DFT results

| Formula | Space group | System | Theory | Result |
|---|---|---|---|---|
| Rb2WO4 | C2/m, no. 12 | (20-1)-oriented surface, top layer Rb, then O | DFT-r2SCAN | surface energy 0.2 J m⁻² |
| Ruddlesden–Popper BaLa2In2O7 | - | La_{In} defect | r2SCAN with HSE06 band edges | N_unpaired (q = +1) 1; N_unpaired (q = 0) 0.00 |